Simulation summary

Q: What does MACE-MPA-0 (machine-learned potential) give for Hf2NbGeO8 [Cmmm]?
A: The shear modulus (Hill average) is 85.80 GPa, the Young's modulus (Hill average) is 219.7 GPa, the Poisson's ratio (Hill average) is 0.280, the longitudinal speed of sound in a polycrystal is 6.120 km/s, the transverse speed of sound in a polycrystal is 3.382 km/s and the elastic Debye temperature is 490.0 K.

Task: estimate the PET-OMAD-S (machine-learned potential) result for orthorhombic Ta11W [Cmmm].
Answer: shear modulus (Hill average) 30.06 GPa, Young's modulus (Hill average) 85.48 GPa, Poisson's ratio (Hill average) 0.422, longitudinal speed of sound in a polycrystal 3.596 km/s, transverse speed of sound in a polycrystal 1.321 km/s and elastic Debye temperature 172.1 K

Task: estimate the MACE-MPA-0 (machine-learned potential) result for Ta4MoFe3 [I4/mmm].
Answer: shear modulus (Hill average) 83.21 GPa, Young's modulus (Hill average) 221.9 GPa, elastic constant C11 333.6 GPa, elastic constant C12 184.3 GPa, elastic constant C13 156.5 GPa and elastic constant C33 341.4 GPa

Q: What does PET-MAD-S 1.6 (machine-learned potential) give for triclinic Hg2SnGeBi3P [P1]?
A: The shear modulus (Hill average) is 11.65 GPa, the Young's modulus (Hill average) is 31.31 GPa, the Poisson's ratio (Hill average) is 0.344, the longitudinal speed of sound in a polycrystal is 2.484 km/s, the transverse speed of sound in a polycrystal is 1.213 km/s and the elastic Debye temperature is 126.8 K.

Task: estimate the MACE-MPA-0 (machine-learned potential) result for rhombohedral SrB2PbSe6 [R-3].
Answer: shear modulus (Hill average) 5.71 GPa, Young's modulus (Hill average) 16.05 GPa, elastic constant C11 39.87 GPa, elastic constant C12 24.82 GPa, elastic constant C13 23.48 GPa and elastic constant C33 34.35 GPa

Q: What does MACE-MPA-0 (machine-learned potential) give for orthorhombic CuNbMo14 [Cmmm]?
A: The shear modulus (Hill average) is 94.41 GPa, the Young's modulus (Hill average) is 254.7 GPa, the Poisson's ratio (Hill average) is 0.349, the longitudinal speed of sound in a polycrystal is 6.412 km/s, the transverse speed of sound in a polycrystal is 3.087 km/s and the elastic Debye temperature is 412.5 K.

Q: What does PET-OMat-S (machine-learned potential) give for Co3Cu3Sn2 [Pmmm]?
A: The shear modulus (Hill average) is 39.72 GPa, the Young's modulus (Hill average) is 108.2 GPa, the Poisson's ratio (Hill average) is 0.362, the longitudinal speed of sound in a polycrystal is 4.447 km/s, the transverse speed of sound in a polycrystal is 2.070 km/s and the elastic Debye temperature is 291.1 K.

Q: What does Stillinger-Weber (force field) give for HgZn4SSe4 [R3m]?
A: The shear modulus (Hill average) is 26.33 GPa, the Young's modulus (Hill average) is 69.64 GPa, the elastic constant C11 is 99.86 GPa, the elastic constant C12 is 47.26 GPa, the elastic constant C13 is 46.02 GPa and the elastic constant C33 is 111.1 GPa.

Q: What does PET-MAD-S 1.6 (machine-learned potential) give for K8NaLi3Sb4 [Imm2]?
A: The shear modulus (Hill average) is 10.26 GPa, the Young's modulus (Hill average) is 24.97 GPa, the Poisson's ratio (Hill average) is 0.217, the longitudinal speed of sound in a polycrystal is 3.384 km/s, the transverse speed of sound in a polycrystal is 2.034 km/s and the elastic Debye temperature is 204.2 K.

Q: What does PET-OMat-S (machine-learned potential) give for trigonal Ru3Co4Sn2 [P-3m1] (remark: not the ground state)?
A: The shear modulus (Hill average) is 45.79 GPa, the Young's modulus (Hill average) is 126.6 GPa, the elastic constant C11 is 272.5 GPa, the elastic constant C12 is 177.4 GPa, the elastic constant C13 is 100.7 GPa and the elastic constant C33 is 314.0 GPa.

Task: estimate the PET-OMAD-S (machine-learned potential) result for tetragonal SrPbTe2 [P4/mmm] (using the CaPbTe2 cell parameters).
Answer: shear modulus (Hill average) 22.29 GPa, Young's modulus (Hill average) 58.67 GPa, elastic constant C11 83.77 GPa, elastic constant C12 61.82 GPa, elastic constant C13 13.02 GPa and elastic constant C33 135.9 GPa

Q: What does PET-OMat-S (machine-learned potential) give for cubic In2BiSe [Fd-3m]?
A: The shear modulus (Hill average) is 8.56 GPa, the Young's modulus (Hill average) is 24.07 GPa, the highest zone-centre vibration of the computed cell is 108.2 cm⁻¹, the energy relative to the C2/m order is 39.93 meV/atom, the Poisson's ratio (Hill average) is 0.405 and the longitudinal speed of sound in a polycrystal is 2.687 km/s.